Calculated properties

Compound; Symmetry; Case; Method; Remark; Result
Mg5PdZn2; Fmmm; neutral Mg vacancy (V_Mg) (6-fold site), pure-element reservoirs, 32-atom supercell; HSE06 hybrid DFT; doubtful: it includes the strain energy of another functional's geometry; energy of formation 0.3 eV
K2HfH2F4; Amm2; -; DD-PBE0; -; theoretical band gap Eg 6.4 eV